First-principles data

Crystal, Symmetry, Method, Result
Y5Co2O12 (yttrium cobalt oxide), "P1, No. 1", r²SCAN+U, average self-force constant of Y 231 N/m; average self-force constant of Co 495 N/m; average self-force constant of O 193 N/m
K2LiCdCl5 (potassium lithium cadmium chloride), "Cmc21, No. 36", r²SCAN+rVV10, average self-force constant of K 36 N/m; average self-force constant of Li 48 N/m; average self-force constant of Cd 88 N/m; average self-force constant of Cl 53 N/m
PrPS, "Pnma, No. 62", DFT-r2SCAN, average self-force constant of Pr 135 N/m; average self-force constant of P 148 N/m; average self-force constant of S 111 N/m
B2 LaMg, -, DFT-r2SCAN, average self-force constant of La 57 N/m; average self-force constant of Mg 46 N/m
CuBe2GaSe4, I-42m, DFT-r2SCAN, average self-force constant of Cu 79 N/m; average self-force constant of Be 105 N/m; average self-force constant of Ga 170 N/m; average self-force constant of Se 159 N/m
diniobium carbide (Nb2C), "P-3m1, No. 164", DFT-r2SCAN, average self-force constant of Nb 260 N/m; average self-force constant of C 250 N/m
YScN2, R-3m, DFT-r2SCAN, average self-force constant of Y 243 N/m; average self-force constant of Sc 191 N/m; average self-force constant of N 164 N/m
Zn2SnSe4, I-4, r²SCAN+rVV10, average self-force constant of Zn 97 N/m; average self-force constant of Sn 197 N/m; average self-force constant of Se 125 N/m
tribarium diantimonide (Ba3Sb2), "P-3m1, No. 164", r²SCAN+rVV10, average self-force constant of Ba 47 N/m; average self-force constant of Sb 60 N/m
Rb2Sn(IO3)6, "R-3, No. 148", DFT-r2SCAN, average self-force constant of Rb 38 N/m; average self-force constant of Sn 405 N/m; average self-force constant of I 589 N/m; average self-force constant of O 216 N/m
BaMg2Sb2 (barium magnesium antimonide), "I4/mmm, No. 139", r²SCAN+rVV10, average self-force constant of Ba 31 N/m; average self-force constant of Mg 76 N/m; average self-force constant of Sb 85 N/m
Ba2AgF8, Immm, DFT-r2SCAN, average self-force constant of Ag 464 N/m; average self-force constant of Ba 102 N/m; average self-force constant of F 89 N/m
PtRhF6 (platinum rhodium fluoride), "P-1, No. 2", DFT-r2SCAN, average self-force constant of Pt 475 N/m; average self-force constant of Rh 548 N/m; average self-force constant of F 151 N/m
Cu2As (copper arsenide), "P4/nmm, No. 129", DFT-r2SCAN, average self-force constant of Cu 72 N/m; average self-force constant of As 104 N/m
LaAlTe2 (lanthanum aluminum telluride), "Pm, No. 6", r²SCAN+rVV10, average self-force constant of La 112 N/m; average self-force constant of Al 78 N/m; average self-force constant of Te 89 N/m
PtTe2F, "C2/m, No. 12", r²SCAN+rVV10, average self-force constant of Pt 207 N/m; average self-force constant of Te 159 N/m; average self-force constant of F 62 N/m